Computed values

Q: What does r²SCAN give for CsSiS3 (P-1, No. 2)?
A: The lowest optical phonon at the zone centre (negative if imaginary) is 52.17 cm⁻¹.

Task: estimate the MS0 result for Sn8S3SeTe4 (R-3m) (remark: doubtful: it includes the strain energy of another functional's geometry).
Answer: energy of formation -0.27 eV per atom

Q: What does PBEsol give for MgAg2SiS4 (I-42m)?
A: The volume is 21.1 Å³ per atom.

Q: What does PBEsol give for indium phosphate (F-43m, No. 216)?
A: The static permittivity is 4.1.

Task: estimate the optB88-vdW result for Ge4P5N3 (R3).
Answer: volume 15.5 Å³ per atom

Task: estimate the PBEsol result for ilmenite CdSnO3 (R-3) (+2.4% biaxial strain in the (10-10) plane, other dimensions held) (remark: without LO-TO splitting).
Answer: top optical phonon 562 cm⁻¹

Q: What does PET-MAD-S 1.6 (machine-learned potential) give for YNbSn (P4/nmm, No. 129)?
A: The lowest optical phonon at the zone centre (negative if imaginary) is 77.78 cm⁻¹.

Task: estimate the r²SCAN result for ordered Mg0.5Hg0.5Te (P3m1, No. 156).
Answer: mean electron mass 0.07 electron masses

Task: estimate the r²SCAN result for wurtzite magnesium selenide (P63mc, No. 186) (under biaxial strain of -3% in the (10-10) plane).
Answer: energy relative to the unstrained cell 10.54 meV/atom and mean in-plane stress, positive in tension -2.128 GPa

Q: What does PBE0 give for LaCrO3 (R-3c) (remark: not the ground state)?
A: The computed band gap is 4.41 eV.
Experimentally, LaCrO3 (Pnma) has a band gap of 3.21 eV (powder).

Task: estimate the PBEsol result for alpha-silver aluminate.
Answer: static permittivity 10.8

Q: What does r²SCAN give for HfAgGa (P-6m2, No. 187)?
A: The lowest optical phonon at the zone centre (negative if imaginary) is 85.24 cm⁻¹.

Q: What does HSE06 give for ZrNb3C3 (R3m, No. 160)?
A: The energy of formation is -0.66 eV per atom.

Task: estimate the PET-OMAD-S (machine-learned potential) result for SnSi5 (P2/m, No. 10) (remark: without LO-TO splitting).
Answer: top optical phonon 487 cm⁻¹

Task: estimate the r²SCAN result for Sc2Pd2Zn (Immm, No. 71) (lattice fixed to that of Sc2Ni2Zn).
Answer: electron-phonon coupling constant λ 0.397 and electrons' mean free path at 300 K 5.789 nm

Task: estimate the PET-OMat-S (machine-learned potential) result for TaFePtPd (I-4m2, No. 119).
Answer: energy of formation -0.37 eV per atom